Simulation summary

CuAu-ordered copper indium sulfide, (001) plane strained biaxially by +1.6% | PBEsol | reflectivity R(λ = 589 nm) 25.51 % | index of refraction n for 589 nm light 2.790 | absorption index k at 589 nm 0.787 | index of refraction n for 193 nm light 1.795 | absorption index k at 193 nm 1.737 [experiment: unstrained CuInS2 (chalcopyrite, I-42d): refractive index = 2.6]
InGa3Al3As7 (R3m, #160) | HISS | theoretical Eg (direct) 1.566 eV
HfZrB (C2/m, #12) | PBEsol | atomic volume 16.2 Å^3/atom
YSc2In2N5 (Imm2, #44) | HSE06 | theoretical energy band gap 2.31 eV
TiPtNi2Al4 (R3m, #160) | EAM (force field) | atomic volume 14.8 Å^3/atom
CaPd6Bi (Cmmm) | PBEsol | E_f -0.40 eV/atom
wurtzite zinc selenide, +1.5% [11-20] uniaxial strain | r²SCAN | average electron effective mass 0.13 m₀ [experiment: unstrained ZnSe (F-43m): electron mass = 0.16 m_e (zone-centre band edge, estimated for 0 K)]
Ta6AlGaP (P-6, #174) | r²SCAN | E_f -0.44 eV/atom